Calculated properties

Formula & Symmetry & Case & Functional & Remark & a$_{iso}$(²⁷Al) [MHz] & ²⁷Al anisotropic hyperfine constant b (A∥ = a + 2b) [MHz] \\
\hline
wurtzite AlN & P63mc & Mn on Al's site, charge +1, spin 3/2, about Cs symmetry, nucleus: Al with 4 N at 1.87 to 1.94 Å, 3.13 Å from the atom with the most spin & r²SCAN on HSE06 geometries & the isotropic part lacks core polarization & 4.77 & 0.83 \\